DFT results

PBEsol predicts that rhombohedral Bi [R-3m] (+0.75% biaxial strain in the (0001) plane) has a softest optical mode frequency at q = 0 (negative if unstable) of 62.49 1/cm. PBE predicts that SnGeSi4 [P3m1] (+1.5% uniaxial strain along [1-100], other dimensions held) has a softest optical mode frequency at q = 0 (negative if unstable) of 59.32 1/cm. Stillinger-Weber (force field) predicts that Zn2STe [R3m] (+2.25% uniaxial strain along [0001], other dimensions held) has a softest optical mode frequency at q = 0 (negative if unstable) of 84.63 1/cm. PBE+D3(BJ) gives monoclinic ordered Hf0.5Zr0.5Cl2F2 [P2] a softest optical mode frequency at q = 0 (negative if unstable) of 30.49 1/cm and a mean electronic dielectric constant ε_∞ of 2.707.